fluorine substituting for oxygen in amorphous InGaZnO₄, 3-fold O site, pre-defect distances 1.83/1.85 Å to Ga and 1.96 Å to Zn by HSE06 (relaxed in HSE06) (remark: a learned potential made the glass; not checked against measurements; one site in one model; includes a lasting rearrangement of the glass) -> Fermi level, counted upwards from the conduction band minimum, at which the ion takes two electrons and parts into a neutral O vacancy and a distant ion (charge +1) 0.28 eV
ZrO₂/SiO₂/Si(001), O atom (bonded to 2 Si at 1.59 to 1.67 Å with an angle of 139°; 3.5 Å from the defect's centre; 0.8 Å into the amorphous SiO2 from the Si/SiO2 interface at the channel's lower face) at a Si dangling bond (backed by three Si) (charge -1; 0.4 Å into the Si from the Si/SiO2 interface at the channel's lower face) in a stack by r2SCAN ΔSCF on HSE06 geometries (remark: atoms' shifts narrowly missed their lab check; one small model of the interface) -> core-level O 1s binding-energy shift (relative to the mean line inside the amorphous SiO2 on the channel's upper face without the defect) -1.20 eV
bare WC(0001), ending in W, ordered monolayer of the carboxylic acid C11H5F17O2 (R-COOH → RCOO* + ½ H2, R = 1H,1H,2H,2H-perfluorodecyl) by rev-vdW-DF2 (remark: this kind of calculation missed its lab check; at one density or more, a carboxylate has bent over, and binds through its carbon too) -> packing density with the lowest energy per molecule (out of 2.28, 2.73 and 3.42) 3.42 molecules/nm²
bare, distorted (100) surface of cubic TaN, Si atom (bonded to 3 H and N, and to N of the surface) of intact adsorbed trisilylamine, θ = 0.65 nm⁻² by r2SCAN ΔSCF on r2SCAN+rVV10 geometries (remark: its lab check passed, but had no case like this; the thin slab distorts; the surface is metastable, as it has a lower form; the slab is probably too thin, so it may be 0.4 eV off; at best metastable, as a reacted form is lower; a bond of the surface opens) -> core-level Si 2p3/2 binding energy (from the Fermi level, calibrated to one measured line) 101.96 eV
the gas-phase oxidative addition Cu(acac) + NH3 → CuH(acac)(NH2), acac: acetylacetonate by transition-state theory with Eckart tunneling on ωB97M-V//ωB97X-D3(BJ) (remark: this method missed its lab check on rates; needs a change of spin, so may be far slower; may be far slower at low pressure; a path in another spin may be far faster) -> log10 of the rate constant in cm³ molecule⁻¹ s⁻¹ (100 °C, triplet path, high-pressure limit) -48.1, log10 of the rate constant in cm³ molecule⁻¹ s⁻¹ (200 °C, triplet path, high-pressure limit) -40.7, log10 of the rate constant in cm³ molecule⁻¹ s⁻¹ (300 °C, triplet path, high-pressure limit) -35.8, log10 of the rate constant in cm³ molecule⁻¹ s⁻¹ (400 °C, triplet path, high-pressure limit) -32.2
ordered GeSe₀.₇₅S₀.₂₅ in P1̄, interstitial Si (Siᵢ), ordered alloy, at the chemical-potential limit that minimizes the defect formation energy, μ_Si = -1.06 eV referenced to the element by r2SCAN+rVV10 with HSE06 band edges (remark: a lower state may be missing; not checked against measurements) -> formation energy with Fermi level at valence band top (charge +4) 1.65 eV, formation energy with Fermi level at valence band top (charge +2) 1.79 eV, formation energy with Fermi level at valence band top (charge +1) 2.54 eV, formation energy with Fermi level at valence band top (charge 0) 3.02 eV, formation energy with Fermi level at valence band top (charge -1) 3.74 eV, formation energy with Fermi level at valence band top (charge -2) 4.37 eV
exit-channel complex of the protolysis WH₃(O)Cl(g) + H₂(g) → WH₄(O)(g) + HCl(g), multiplicity: singlet by PW6B95-D3(BJ)//ωB97X-D3(BJ) (remark: not checked against measurements) -> enthalpy at 298 K relative to the separated reactants 120.5 kJ/mol
amorphous indium-zinc oxide (2:1 In:Zn), O atom (neighbours In at 2.13 Å (which has 6 O), In at 2.13 Å (4 O), In at 2.17 Å (5 O), In at 2.39 Å (6 O); 2.36 Å from the defect) at an O vacancy (charge 0; the missing O was bonded to 3 In; nearest metals In at 1.6 Å, In at 2.0 Å, In at 2.1 Å, Zn at 3.6 Å and Zn at 3.6 Å), smeared by 1 eV, energy axis anchored to the peak position measured for ZnO by r2SCAN with half a core hole (remark: not checked against measurements; a learned potential made the glass) -> peak cross-section of the O K-edge absorption (1st of 2 peaks) 0.99 Mb, peak cross-section of the O K-edge absorption (2nd of 2 peaks) 0.96 Mb
monoclinic (P21/c) Hf0.5Zr0.5O2 with La on 6.25% of the cation sites, Y on 6.25% of the cation sites and compensating vacancies on 3.12% of the O sites, stress-free, one quasi-random Hf14Zr14La2Y2O62 cell by r2SCAN+rVV10 (remark: not checked against measurements) -> mean optical permittivity 4.65
Ru(0001) with a quarter monolayer of atomic oxygen adsorbed at hcp hollows in a (2×2) arrangement, Si atom (in CH3ClSi; bonded to C and Cl, and to O and Ru of the surface) of reacted SiMeCl3 (split into CH3ClSi (on O and Ru) and 2 × Cl (on Ru)), θ = 0.99 nm⁻² by r2SCAN+rVV10 (remark: other products may be lower) -> bond length Si-C 1.85 Å, bond length Si-Cl 2.24 Å, bond length Si-O (to the surface) 1.66 Å, bond length Si-Ru (to the surface) 2.34 Å, height above the adsorbate-free surface's top heavy atom 0.9 Å
amorphous gallium-zinc oxide (1:2 Ga:Zn), Ga atom (bonded to 5 O; 3.88 Å from the defect) at interstitial H (charge +1; as a hydroxyl; nearest metals Ga at 2.4 Å, Zn at 2.4 Å, Zn at 2.5 Å, Zn at 2.9 Å and Zn at 3.0 Å) by HSE06 on r2SCAN geometries (remark: such values missed their lab check; a learned potential made the glass; includes a lasting rearrangement of the glass) -> quadrupole coupling C_Q of ⁷¹Ga 28.3 MHz
a shorted capacitor of polar (Pca21) Hf0.5Zr0.5O2 (001) between Si-ended CoSi2(001) electrodes, 8 cation planes thick, ordered alloy, fluorite-type CoSi2 strained to fit the film, abrupt single-domain model, polarization counted from cubic fluorite, with 1/2 O removed and 1/2 F added for each outermost cation at its top interface by RPBE on r2SCAN+rVV10 geometries (remark: not checked against measurements; the electrode is strained by up to 5.1%; such voltages were far off in lab checks, mostly with the wrong sign) -> built-in voltage (top electron barrier minus bottom, at zero displacement field) -0.04 V